Computed values

With PBEsol, we obtain for a neutral Ti-on-Ta antisite in K3TiTa2O9 (P-3m1) (30-atom cell) an average DOS within approximately ±0.4 eV of the Fermi level of 0.446 states/eV per atom.

With PBEsol+DMFT, we obtain for tetragonal ordered Fe3Ge0.5Si0.5 (P4/mmm) a long-time d-shell moment in the paramagnet (maximum over sites) of 1.473 Bohr magnetons and a max. d-shell μ_inst of 2.158 Bohr magnetons.

Calculations on orthorhombic Mg5Zn2O7 (magnesium zinc oxide) (Immm) with rev-vdW-DF2 yield a calculated maximum bandgap in the neighbourhood of the Fermi energy of 3.064 eV and a calculated energy separation between the highest filled and lowest empty states of 3.064 eV.

Calculations on orthorhombic NbTi3O8 (niobium titanium oxide) (Pmm2) with vdW-DF3-opt2 yield an average DOS within approximately ±0.4 eV of the Fermi level of 0.496 states/eV per atom.